Within DFT (PBEsol), lanthanum lutetium oxide (P63/mmc) (remark: without LO-TO splitting) is found to have a maximum zone-center phonon frequency (no LO-TO splitting) of 585 cm-1.
Mo2W2Nb (Fmmm) was studied in SCAN, where its mean density of states in a window of roughly ±0.2 eV centred on E_F equals 0.452 states/eV per atom.
Measurements on HfO2 (phase not stated) find a band gap of 5.6 eV (approximate, gate dielectric). cubic hafnium(IV) oxide was studied in DFT (PBE), where its theoretical band-gap energy equals 3.93 eV.
Within DFT (PBEsol), Co3Mo (P-6m2) is found to have a mean density of states in a window of roughly ±0.2 eV centred on E_F of 1.101 states/eV per atom, an average Fermi velocity of 3.021 10⁵ m/s, a degree of spin polarisation around E_F of -25.69 % and a largest local magnetic moment (spin contribution) of 1.675 μB.
Experimentally, unstrained Ga2O3 (α (corundum type), R-3c) has a density of 6.4762 g/cm³ (297 K, X-ray density). Experimentally, unstrained Ga2O3 (α, R-3c) has a = 4.98, c = 13.43 Å. Within DFT (r2SCAN), corundum-type gallium sesquioxide (+1.2% biaxial strain in the (0001) plane) is found to have a lattice parameter along the a axis of 5.046 Å, a c of 13.32 Å, a ρ_calc of 6.357 g/cc, an average nearest-neighbour interatomic distance of 1.938 Å, a shortest Ga–neighbor distance in the first coordination shell of 1.938 Å and a longest center-to-vertex distance in the Ga coordination polyhedron of 2.084 Å.
AlGa4InN6 (Cm) was studied in revPBE, where its electron band mass equals 0.17 m0.
Within DFT (PBE), Sn5AlCr6Zr (P-6m2) is found to have a magnetic moment per atom of 0.00 μB per atom.
NiCoCaP2 (I-4m2) (on the lattice of CaCoNiAs2) was studied in AM05, where its mean density of states in a window of roughly ±0.2 eV centred on E_F equals 0.853 states/eV per atom.